Q: What does DFT-r2SCAN give for Al3 Cu2 Mn1 Ti3 (space group P-62m, No. 189)?
A: The intraband plasma frequency is 2.95 eV, the √⟨v_F²⟩ is 2.73 ×10⁵ m/s, the product of resistivity and mean free path is 17.2 ×10⁻¹⁶ Ω m², the minimum plasma frequency is 2.50 eV, the max. plasma freq. is 3.70 eV and the resistivity–mean free path product along the best axis is 12.2 ×10⁻¹⁶ Ω m².

Q: What does DFT-r2SCAN give for Sc3Ru2Zn (space group P4/mmm)?
A: The shear elastic modulus is 52.2 GPa, the elastic modulus is 136 GPa, the Poisson ratio is 0.30, the density is 6.52 g/cc, the bulk modulus is 115 GPa and the universal elastic anisotropy (AU) is 0.11.

Task: estimate the r2SCAN+rVV10 result for Ba1 Ce1 Li1 Te3 (space group Cmcm, No. 63).
Answer: magnitude of e²qQ/h at the Ba site 20.0 MHz and max. NQR freq. (Ba) 10.2 MHz

Q: What does DFT-r2SCAN give for Ni2 Pr1 (space group Fd-3m, No. 227)?
A: The stiffness matrix element C11 is 159 GPa, the stiffness matrix element C12 is 95.0 GPa and the stiffness matrix element C44 is 42.6 GPa.

Q: What does DFT-r2SCAN give for SrYMg6 (space group Amm2)?
A: The unscreened free-electron (Drude) plasma energy is 3.94 eV, the lowest of the three principal unscreened plasma energies is 3.84 eV, the lowest plasmon energy is 10.51 eV, the −ε′/ε″ (633 nm) is 1.2, the αs (opaque sample) is 29 % and the luminous transmittance T_lum for a 10 nm thin film is 37 %.

Task: estimate the DFT-r2SCAN result for Ca2 Ge3 In1 Ir2 (space group Cm, No. 8).
Answer: average partial charge on calcium by Bader partitioning 1.39 e, average partial charge on iridium by Bader partitioning -1.37 e, average partial charge on indium by Bader partitioning 0.17 e and average partial charge on germanium by Bader partitioning -0.07 e

Q: What does DFT-r2SCAN give for K2 Np1 O6 Tl1 (space group Fm-3m, No. 225)?
A: The shortest Np–O bond length is 2.01 Å, the shortest Tl–O bond length is 2.24 Å and the shortest K–O bond length is 3.01 Å.

Q: What does r2SCAN + SOC give for Au1 Fe2 Pd9 (space group P4/mmm, No. 123)?
A: The magnetic anisotropy energy density is -0.38 MJ/m³, the magnetocrystalline anisotropy energy is -0.21 meV per magnetic atom and the spin magnetization μ₀M is 0.64 T.

Q: What does r2SCAN+rVV10 give for Ca2 Cl9 Rb3 Sr1 (space group P-3m1, No. 164)?
A: The volume is 31.9 Å^3/atom.

Q: What does r2SCAN+U give for F12 Mn4 Sr1 (space group Im-3m, No. 229)?
A: The unscreened free-electron (Drude) plasma energy is 2.42 eV, the lowest plasmon energy is 2.07 eV, the width Δ(ħω) of the transparency band above the plasmon is 5.71 eV, the −ε′/ε″ (633 nm) is 1.3, the αs (opaque sample) is 56 % and the luminous transmittance T_lum for a 10 nm thin film is 99 %.

Q: What does r2SCAN+rVV10 give for N6 O14 Zn1 (space group Fdd2, No. 43)?
A: The average partial charge on zinc by Bader partitioning is 1.42 e, the average partial charge on nitrogen by Bader partitioning is 0.91 e and the average partial charge on oxygen by Bader partitioning is -0.49 e.

Task: estimate the DFT-HSE06 result for Na2MgCdF6 (space group P21/c).
Answer: computed E_gap 7.07 eV

Task: estimate the DFT-r2SCAN result for Sn2OF5 (space group C2/m).
Answer: conduction-band density-of-states effective mass 0.50 m_e, effective conduction band density of states (300 K) 9e+18 cm⁻³, energy of the next conduction band above the lowest one 2.25 eV, effective mass (holes) 2.5 m_e, hole density-of-states effective mass 5.6 m_e and valence band effective density of states Nv at 300 K 3.3e+20 cm⁻³

Task: estimate the DFT-r2SCAN result for Ca1 Ga1 Mg3 (space group P21/m, No. 11).
Answer: optical absorption per unit volume of a small spherical particle in water between 400 and 700 nm 14 μm²/μm³ and optical absorption per unit volume of a small spherical particle in water between 700 and 1350 nm 5.3 μm²/μm³

Q: What does DFT-r2SCAN give for Ag1 Ba1 Mn1 P1 (space group P4/nmm, No. 129)?
A: The CIELAB lightness L* is 64, the a* value is 1, the CIE 1976 b* coordinate is -3 and the C* (CIELAB color) is 3.

Task: estimate the r2SCAN+rVV10 result for Au2(Se6)(AsF6)2 (space group P-1).
Answer: enthalpy of formation -1.50 eV atom⁻¹

Q: What does DFT-r2SCAN give for Ca2 Ir1 O6 Sr1 (space group P21/c, No. 14)?
A: The stiffness matrix element C44 is 47.0 GPa, the stiffness matrix element C55 is 57.6 GPa, the stiffness matrix element C66 is 52.9 GPa, the stiffness matrix element C15 is -3.5 GPa, the stiffness matrix element C25 is -9.5 GPa and the stiffness matrix element C35 is 14.7 GPa.

Q: What does r2SCAN+U shifted to the HSE06 gap give for Ca1 F5 Ni1 (space group C2/c, No. 15)?
A: The long-wavelength refractive index is 1.55, the ion-clamped dielectric constant is 2.41, the real refractive index (589 nm) is 1.58, the zero-frequency electronic birefringence Δn(0) is 0.109, the birefringence at 589 nm is 0.119 and the constringence is 28.

Q: What does r2SCAN shifted to the HSE06 gap give for RhNbO4 (space group P2/c)?
A: The long-wavelength refractive index is 2.68, the ion-clamped dielectric constant is 7.17, the real refractive index (589 nm) is 2.93, the zero-frequency electronic birefringence Δn(0) is 0.091, the birefringence at 589 nm is 0.142 and the direct absorption edge (α = 1 μm⁻¹) is 2.49 eV.

Task: estimate the DFT-r2SCAN result for Mn1 Pd1 Rh1 Sc1 (space group F-43m, No. 216).
Answer: mean Bader atomic volume of scandium 9.8 Å^3, mean Bader atomic volume of manganese 12.2 Å^3, mean Bader atomic volume of rhodium 20.9 Å^3 and mean Bader atomic volume of palladium 20.0 Å^3

Task: estimate the r2SCAN+rVV10 result for Br4 Hg2 In1 Tl1 (space group P1, No. 1).
Answer: mean Bader atomic volume of thallium 31.7 Å^3, mean Bader atomic volume of mercury 36.1 Å^3, mean Bader atomic volume of indium 18.1 Å^3 and mean Bader atomic volume of bromine 36.3 Å^3

Q: What does DFT-r2SCAN give for NbRh (space group Amm2)?
A: The average partial charge on niobium by Bader partitioning is 1.09 e and the average partial charge on rhodium by Bader partitioning is -1.09 e.

Task: estimate the r2SCAN+rVV10 result for SrPtSb (space group I41md).
Answer: CIELAB lightness L* 71, a* value 0.00, CIE 1976 b* coordinate 6 and C* (CIELAB color) 6

Q: What does r2SCAN+U give for Cu1 Na1 O4 P1 (space group P21/c, No. 14)?
A: The electron occupation of the 3d subshell per copper atom is 9.2, the occupied Cu 3d band centre relative to the VBM is -3.43 eV, the electron occupation of the 3p subshell per phosphorus atom is 1.1, the occupied P 3p band centre relative to the VBM is -5.37 eV, the electron occupation of the 2p subshell per oxygen atom is 5.1 and the occupied O 2p band centre relative to the VBM is -3.14 eV.

Q: What does DFT-r2SCAN give for Au6 Cu2 Zn1 (space group P42/mnm, No. 136)?
A: The real dielectric function ε1(633 nm) is -12 and the imaginary dielectric function ε2(633 nm) is 4.9.

Task: estimate the r2SCAN shifted to the HSE06 gap result for Ca2 F9 Hg1 Tl3 (space group P-3m1, No. 164).
Answer: ordinary index no at 589 nm (E ⊥ c) 1.74 and refractive index along the c axis at 589 nm 1.73

Q: What does DFT-r2SCAN give for Ir3 Y3 Zn1 (space group Cmcm, No. 63) (remark: metallic, and in good metals electrons carry most of the heat)?
A: The Pugh's ratio B/G is 3.39, the longitudinal sound velocity is 4.05 km/s, the transverse sound velocity is 1.87 km/s, the Debye-averaged speed of sound is 2.10 km/s, the Debye temperature θD is 229 K and the κph,min is 0.58 W/m·K.

Task: estimate the DFT-r2SCAN result for Fe8 Mn4 Y1 (space group I4/mmm, No. 139).
Answer: partial DOS of Y 4d states at EF per eV and Y atom 0.61, partial DOS of Mn 3d states at EF per eV and Mn atom 0.62 and partial DOS of Fe 3d states at EF per eV and Fe atom 0.66

Task: estimate the DFT-r2SCAN result for V2PdPt (space group Cmmm).
Answer: worst-axis ρ0λ 12.8 ×10⁻¹⁶ Ω m²

Q: What does DFT-r2SCAN give for Sn1 Ta2 V3 (space group P63/mmc, No. 194)?
A: The CIELAB lightness L* is 79, the a* value is 2, the CIE 1976 b* coordinate is 3 and the C* (CIELAB color) is 3.

Task: estimate the r2SCAN+U result for Ag2 Fe2 Mn1 O12 P3 (space group C2/c, No. 15).
Answer: E(VB) − E(VB−1) in the spin channel of the valence-band maximum 0.00 eV

Task: estimate the DFT-r2SCAN result for Co1 Cr3 Hf2 (space group C2/m, No. 12).
Answer: density of states at the Fermi level 0.69 per eV per atom